With r²SCAN molecular dynamics, we obtain for one impact of a neutral 25 eV Ar atom on H-covered Si(111) with one H adsorbed on each first-layer Si atom (incident at 0° to the surface normal, trajectory 1.72 Å from H (height 1.5 Å above the top) and 1.72 Å from a top-level Si, 0 K slab, snapshot at peak projectile force) (remark: one trajectory, not a mean) a force acting on the projectile of 17.1 eV/Å, a distance between the projectile and the nearest Si atom of 1.75 Å, a projectile depth below the topmost host atom (negative if above) of 2.40 Å and a kinetic energy E_kin of the bombarding particle of 3.58 eV.